Simulation summary

When SrNiC2 [Amm2] (at 300 K) is calculated with r²SCAN, the cubic forces at classical thermal displacements percent of harmonic is 17, the four phonon percent of heat carrying phonons scattering is 5 and the tunnelling percent of conductivity is 0.00. When alpha-barium pentafluoroaluminate (at a temperature of 300 K) is calculated with r²SCAN, the cubic forces at classical thermal displacements percent of harmonic is 16, the four phonon percent of heat carrying phonons scattering is 9 and the tunnelling percent of conductivity is 19. We ran r²SCAN on BaCaSn [Pnma] (at 600 K) and found that its cubic forces at classical thermal displacements percent of harmonic is 27, its four phonon percent of heat carrying phonons scattering is 17 and its tunnelling percent of conductivity is 13. When La2Hf2O5Te2 [I4/mmm] (at a temperature of 300 K) is calculated with r2SCAN+rVV10, the cubic forces at classical thermal displacements percent of harmonic is 16, the four phonon percent of heat carrying phonons scattering is 6 and the tunnelling percent of conductivity is 3.